sudburyite (palladium antimonide), neutral Pd vacancy (VPd), in the antimony-rich limit, using a cell of 32 atoms | PET-OMat-S (machine-learned potential) | formation energy 0.2 eV
platinum nickel silicide (PtNiSi) [F-43m] | DFT-PBEsol | volume 14 Å³ per atom
BAlAsSb [R3m], (11-20) facet, d_slab = 7.8 Å | DFT-PBE | electron affinity 4.3 eV
InGa2B2P5 [I-4m2], (100) facet, d_slab = 3.6 Å | DFT-PBEsol | calculated band gap 0.5 eV
In3PAs2 [Imm2], (100) facet, d_slab = 6.4 Å | DFT-HSE06 | electron affinity 4.3 eV
monoclinic HfO2 [P21/c], Bi substituting for Hf, 1 in 8 | RPBE (remark: doubtful: it includes the strain energy of another functional's geometry) | substitution energy 8.4 eV
cadmium (Cd) [I4/mmm], (001) facet, d_slab = 13.1 Å | r²SCAN+rVV10 (remark: doubtful: it includes the strain energy of another functional's geometry) | surface energy 1.1 J/m² [lab value: Cd (phase not stated): mean surface energy 0.675 J/m² (563 to 573 K)]
GST124 (GeSb2Te4) [R3m] | rev-vdW-DF2 | lattice constant a 4.283 Å | lattice constant c 41.20 Å
Pt2SeTe3 [Cm] | DFT-r2SCAN | density of states within about 0.2 eV of the Fermi level 0.337 states/eV per atom
barium strontium copper oxide (BaSrCuO3) [C2/m] | MACE-MPA-0 (machine-learned potential) | volume 16 Å³ per atom
Sr2TiMnO6 [I4/m], neutral Ti vacancy, 40-atom cell | DFT (LDA) | calculated gap between filled and empty levels 0.000 eV
SnGeC2, neutral C vacancy (next to 2 Ge and 1 Sn) in a sheet, 32-atom cell | PBE+D3(BJ) | electron affinity 3.9 eV